First-principles data

[r²SCAN+rVV10] NaCdBi (space group Pnma), (201) surface: specific surface energy = 0.44 J/m^2
[r2SCAN meta-GGA] CsNi4As7(10-14) slab (space group R-3, No. 148), nonmagnetic calculation (remark: perhaps lowered by a distortion): specific surface energy = 0.04 J/m^2
[r2SCAN meta-GGA] Ni2NbSn(331) slab (space group Fm-3m, No. 225), nonmagnetic calculation: specific surface energy = 1.51 J/m^2
[GGA-PBEsol] CrTh2N4(101) slab (space group I4/mmm, No. 139), nonmagnetic calculation: specific surface energy = 1.58 J/m^2
[r²SCAN+rVV10] Ca7Pm5Tl2Sn2N4(010) slab (space group P2/m, No. 10): specific surface energy = 1.19 J/m^2
[r2SCAN meta-GGA] LuRu(211) slab (space group Pm-3m, No. 221): specific surface energy = 2.03 J/m^2
[r2SCAN meta-GGA] BiZr2O2(103) slab (space group I4/mmm, No. 139): specific surface energy = 0.94 J/m^2
[r2SCAN meta-GGA] MnAl2 (space group Immm), (051) surface: specific surface energy = 1.37 J/m^2
[r²SCAN+rVV10] ZnSn2Sb2 (space group I41/amd), (215) surface: specific surface energy = 0.64 J/m^2
[r2SCAN meta-GGA] FeNbTe2(010) slab (space group Pmna, No. 53): specific surface energy = 0.05 J/m^2
[r2SCAN meta-GGA] AuI(101) slab (space group P4_2/ncm, No. 138): specific surface energy = 0.12 J/m^2
[r²SCAN+rVV10] Al7Te10 (space group R32), (11-20) surface: specific surface energy = 0.30 J/m^2